{"compound": "hexagonal Hf2S (hafnium sulfide)", "space_group": "P63/mmc", "method": "DFT (r2SCAN)", "exothermicity of the reaction with Mg(s) [eV per Mg atom]": 0.00, "first-step mass gain due to Mg uptake [%]": 0.0}
{"compound": "cubic intermetallic MgWRh2", "space_group": "Fm-3m", "method": "DFT (r2SCAN)", "remark": "the crystal is unstable", "exothermicity of the reaction with Mg(s) [eV per Mg atom]": 2.22}
{"compound": "monoclinic Sc5HfC4 (scandium hafnium carbide)", "space_group": "C2/m", "method": "DFT (r2SCAN)", "remark": "the crystal is unstable", "exothermicity of the reaction with Mg(s) [eV per Mg atom]": 0.30}
{"compound": "hexagonal NaBeSb (sodium beryllium antimonide)", "space_group": "P63/mmc", "method": "DFT (r2SCAN)", "exothermicity of the reaction with Mg(s) [eV per Mg atom]": 1.08, "first-step mass gain due to Mg uptake [%]": 15.8}
{"compound": "MgNi2SbO6", "space_group": "R3", "method": "r²SCAN+rVV10", "remark": "the crystal is unstable", "exothermicity of the reaction with Mg(s) [eV per Mg atom]": 5.74}
{"compound": "LaTc2Ge2", "space_group": "C2/m", "method": "DFT (r2SCAN)", "exothermicity of the reaction with Mg(s) [eV per Mg atom]": 0.40, "first-step mass gain due to Mg uptake [%]": 5.7}
{"compound": "cubic La3MgN (lanthanum magnesium nitride)", "space_group": "Pm-3m", "method": "DFT (r2SCAN)", "exothermicity of the reaction with Mg(s) [eV per Mg atom]": 0.15, "first-step mass gain due to Mg uptake [%]": 26.7}
{"compound": "cubic intermetallic La3Pb", "space_group": "Pm-3m", "method": "DFT (r2SCAN)", "remark": "the crystal is unstable", "exothermicity of the reaction with Mg(s) [eV per Mg atom]": 0.55}